{"compound": "triclinic Ga₃AlAs₂Sb₂", "space_group": "P1", "system": "Sn_{Ga} defect (site 2 of 3), sublattice concentration 1/12", "method": "HSE06", "remark": "doubtful: it includes the strain energy of another functional's geometry", "substitution energy [eV]": 1.2}
{"compound": "monoclinic K₃BP₂", "space_group": "C2/c", "system": "(110) face, film thickness 6.2 Å", "method": "r²SCAN", "electron affinity [eV]": 1.2}
{"compound": "tetragonal Y₅Ru₄Ni", "space_group": "P4/mmm", "method": "MACE-MPA-0 (machine-learned potential)", "remark": "without LO-TO splitting", "highest zone-center phonon [cm-1]": 184}
{"compound": "hexagonal Mn₂AsSb", "space_group": "P6̄m2", "method": "HSE06", "magnetic moment [μB/atom]": 2.0}
{"compound": "rhombohedral Sc₄Au₂AgGa", "space_group": "R3̄m", "method": "PET-OMat-S (machine-learned potential)", "lowest optical phonon at the zone centre (negative if imaginary) [cm⁻¹]": 45.27}
{"compound": "Nb4Pd5", "space_group": "I4/mmm", "system": "neutral Pd-on-Nb antisite, 27-atom cell", "method": "r²SCAN", "mean outward shift of the defect site's first shell of neighbours [Å]": -0.002, "largest shift of a host atom [Å]": 0.115}
{"compound": "HfNiSi2", "space_group": "P4/nmm", "system": "(100) surface, 7.3 Å film", "method": "HSE06", "remark": "doubtful: it includes the strain energy of another functional's geometry", "surface energy [J/m2]": 2.0}
{"compound": "BaSrTe2", "space_group": "R3m", "method": "PET-MAD-S 1.6 (machine-learned potential)", "bulk modulus [GPa]": 32}